Q: What does hybrid DFT (HSE06) give for RhAuS₂ (P2/c, #13)?
A: The calculated least direct gap is 1.02 eV, the calculated band gap with spin-orbit coupling is 0.95 eV and the calculated least direct gap with spin-orbit coupling is 0.95 eV.

Task: estimate the DFT (r2SCAN) result for KCuC₂O₆ (R3̄, #148).
Answer: mean Bader basin volume (K) 19.6 Å³, mean Bader basin volume (Cu) 7.8 Å³, mean Bader basin volume (C) 3.2 Å³ and mean Bader basin volume (O) 14.1 Å³